F$_{6}$KLiZr [P312, #149] by DFT (PBEsol) → compression modulus 26 GPa
ZnAl4As4S [R3m], on the lattice of ZnGa4As4S by PET-OMat-S (machine-learned potential) (remark: without LO-TO splitting) → highest-frequency Γ mode without LO–TO splitting 430 1/cm
HgP2 [P63/mmc], at 8 GPa by DFT (LDA) (remark: doubtful: it relaxed to a cell whose proportions differ from the given one's by over 8%) → electronic density of states near the Fermi level (within about 0.2 eV) 0.232 states/eV per atom
Sr2Bi2O7 [Imma], -2.4% uniaxial strain along [001] by hybrid DFT (HSE06) → cell volume per atom 14.8 Å³/atom